DFT results

At the PBEsol on r²SCAN+rVV10 geometries level, a freestanding HfO₂ membrane with (001) faces and 6 cation layers, derived from the polar oIII polymorph (Pca2_1) (slab at -3% equibiaxial strain, polar axis along [001], coverage of 1 OH⁻ (positive face) and 1 H⁺ (negative face) per 25 Å²) (remark: not checked against measurements; rough, as the bare film leaves this phase) shows a reaction energy relative to the bare film per pair of charges added to the surfaces, with uptake of H₂O (negative if favorable) of -0.801 eV.